- La$_3$Zn$_2$(101) surface [I4/mmm], d$_{slab}$ = 11.0 Å: DFT-LDA electronic density of states near the Fermi level (within about 0.2 eV) 1.179 states/eV per atom
- CoNiCu$_3$(110) surface [I4mm], d$_{slab}$ = 7.0 Å: DFT (PBEsol) work function 4.77 eV
- Hf$_3$CoGa$_3$ [C2/m]: PET-OMat-S (machine-learned potential) frequency of the lowest Γ-point optical mode (negative values denote imaginary frequencies) 57.15 cm⁻¹
- 2H-niobium disulfide, Ca$_\text{Nb}$, 1 of 8 replaced: r2SCAN-L electronic density of states near the Fermi level (within about 0.4 eV) 0.571 states/eV per atom
- Cr2Mn [P-3m1], (10-10) surface, 10.2 Å film: r2SCAN+rVV10 γ$_{surf}$ 3.85 J m-2
- Y$_2$IrSi$_2$, (100) slab, film thickness ~13 Å, plane indexed on the ordered lattice, Sc replacing the outermost Y atoms: HISS+SOC electronic density of states near the Fermi level (within about 0.2 eV) 0.425 states/eV per atom
- orthorhombic cadmium stannate, Co$_\text{Cd}$, 1 of 8 replaced: HSE06 hybrid DFT (remark: doubtful: it includes the strain energy of another functional's geometry) substitution energy -0.44 eV
- orthorhombic Cl$_3$RbSr(100) surface [Pnma], 7.9 Å slab: SOGGA calculated min. direct gap 4.621 eV
- LaFeSn$_3$ [I4mm], Ni$_\text{Fe}$, 1 of 5 replaced: r2SCAN meta-GGA a 4.696 Å, unit cell dimension c 10.86 Å, ⟨d⟩ from the doped site to its 5 NNs 2.512 Å, change in cell volume per atom -0.080 %
- VSn2PtSe8 [P2/m], Bi substituting for Se (next to 1 Pt and 2 Sn), 1 in 16: r2SCAN+D3(BJ) a 5.744 Å, b 3.711 Å, unit cell dimension c 13.32 Å, ⟨d⟩ from the doped site to its 3 NNs 3.020 Å, change in cell volume per atom 1.729 %
- Zr$_2$Pd$_3$NiAl$_2$(11-20) surface [P3m1], d$_{slab}$ = 8.4 Å: r2SCAN+rVV10 work function 4.39 eV
- FrSnAs(10-10) surface [P6$_3$mc], d$_{slab}$ = 11.0 Å: DFT (PBEsol) γ$_{surf}$ 0.43 J m-2
- Mg$_3$Au$_2$In [Pmc2$_1$], V$_\text{In}^{×}$, 24-atom simulation cell: v2-sregTM electronic density of states near the Fermi level (within about 0.4 eV) 0.337 states/eV per atom
- Sn2BiSb3Te8 [Cm], neutral Sb vacancy (site 2 of 3), 42-atom cell, from the pure elements: LAK (remark: doubtful: it includes the strain energy of another functional's geometry) formation enthalpy 0.20 eV
- Rh$_5$NiIn$_6$(001) surface [P2/m], d$_{slab}$ = 20.5 Å: DFT (PBEsol) electronic density of states near the Fermi level (within about 0.2 eV) 0.444 states/eV per atom
- ZrPd$_{14}$In [P4/mmm], In$_\text{Pd}^{×}$ (site 3 of 5), relative to the pure elements, supercell of 32 atoms: r2SCAN meta-GGA formation enthalpy -1.83 eV
- PdAg$_4$Zn$_5$(101) surface [P4/mmm], d$_{slab}$ = 12.1 Å: DFT (PBEsol) γ$_{surf}$ 1.33 J m-2
- Pt$_3$TeS$_4$Se, 2D sheet: r2SCAN+SOC (remark: doubtful) electron affinity (EA) 4.01 eV
- MgCuAs [P63mc]: HSE06 hybrid DFT CBM effective mass 0.03 m₀
- chalcopyrite zinc tin arsenide [I-42d], Se$_\text{As}$, 1 of 16 replaced: DFT (PBEsol) substitution energy -0.03 eV
- Sr2SnS3 [C2/c]: DFT (PBEsol) (remark: doubtful) CBM effective mass 0.58 m₀
- Mg$_3$MnO$_4$(100) surface [I4/mmm], d$_{slab}$ = 4.3 Å: r2SCAN+rVV10 (remark: not the ground state) largest atomic spin magnetic moment 4.304 Bohr magnetons
- AgIBr$_2$(100) surface [C2/m], d$_{slab}$ = 7.4 Å: r2SCAN meta-GGA average nearest-neighbour interatomic distance 2.737 Å, slab thickness d between the centres of the outermost atoms 6.198 Å, closest atom–atom distance 2.707 Å
- ordered In$_{0.5}$Ga$_{0.5}$Sb(010) surface [Pmc2$_1$], d$_{slab}$ = 7.7 Å: PET-MAD-S 1.6 (machine-learned potential) γ$_{surf}$ 0.43 J m-2